When a Cl atom (bonded to 3 Mo of the surface; one of 2 alike) of reacted Cl2 (split into 2 × Cl (on Mo)) on clean Mo(110) (coverage 0.89 per nm²) is calculated with r2SCAN ΔSCF on r2SCAN+rVV10 geometries (remark: other products may be lower), the Cl 2p3/2 XPS peak position on a Fermi-referenced binding-energy scale calibrated with one measured line is 199.43 eV.
When a Cl atom (bonded to Si; one of 2 alike) of intact adsorbed SiCl2 on OH-terminated amorphous Al2O3 (7.2 OH nm⁻²) (coverage 0.90 per nm²) is calculated with HSE06 ΔSCF on r2SCAN+rVV10 geometries (remark: its lab check passed, but had no case like this; one small patch, and a learned potential made the glass; the surface is metastable, as it has a lower form; at best metastable, as a reacted form is lower; a bond of the surface opens), the EB(Cl 2p3/2) (adsorbate-free surface E_vac = 0, calibrated to one experimental line) is 203.84 eV.
We ran r2SCAN ΔSCF on r2SCAN+rVV10 geometries on a Cl atom (in a molecule with no bond to the surface; bonded to Hf) of intact adsorbed HfCp2Cl2 on amorphous SiO2 with 4.1 OH per nm² (coverage 0.69 per nm²) (remark: its lab check passed, but had no case like this; one small patch, and a learned potential made the glass; the surface is metastable, as it has a lower form) and found that its EB(Cl 2p3/2) (adsorbate-free surface E_vac = 0, calibrated to one experimental line) is 204.06 eV.
We ran PBEsol ΔSCF on r2SCAN+rVV10 geometries on a Cl atom (in Cl3Hf; bonded to Hf; one of 3 alike) of the adsorbed product of the step HfCl4 → HfCl3* + Cl* on clean Al(111) (coverage 0.91 per nm²) (remark: its lab check passed, but had no case like this; the product may have lower forms) and found that its Cl 2p3/2 XPS peak position on a Fermi-referenced binding-energy scale calibrated with one measured line is 198.85 eV.